{"formula": "BaSr2Au2", "sg": "P2_1/m, no. 11", "xc": "DFT-r2SCAN", "cell volume per atom [Å³/atom]": 36}
{"formula": "Zn3Te2Se", "sg": "Cc, no. 9", "xc": "r2SCAN+rVV10", "cell volume per atom [Å³/atom]": 26}
{"formula": "CsPdSn", "sg": "Pnma, no. 62", "xc": "r2SCAN+rVV10", "cell volume per atom [Å³/atom]": 33}
{"formula": "Cs2TiO3 (cesium metatitanate)", "sg": "Cmcm, no. 63", "xc": "DFT-HSE06", "cell volume per atom [Å³/atom]": 20}